DFT results

Crystal & Case & Method & Remark & Result \\
\hline
reaction Ru(cymene)(chd)(g) + 2/3 O3(g) → Ru(s) + cyclo[C(C(CH2)(CH3))CHCHC(CH3)CHCH](g) + C6H6(g) + 2 H2O(g) & chd: 1,3-cyclohexadiene, cymene: p-cymene & ωB97M(2) with measured sublimation enthalpies & the same calculation in ωB97M-V missed its lab check & reaction enthalpy at 298 K -5.19 eV \\
amorphous Ga-Zn-O with Ga:Zn = 1:2 & O atom (bonded to 1 Ga and 3 Zn; 3.34 Å from the defect) at an O vacancy holding one H (charge -1; as H on metal; the missing O was bonded to 1 Ga and 3 Zn; nearest metals Ga at 1.7 Å, Zn at 1.9 Å, Zn at 2.1 Å, Zn at 2.3 Å and Ga at 3.5 Å) & r2SCAN & such values missed their lab check; a learned potential made the glass; metals trap two of the electrons, and in HSE06 such forms are almost never as stable as charge +1 & quadrupole coupling C_Q of ¹⁷O -2.74 MHz; field-gradient asymmetry η 0.88 \\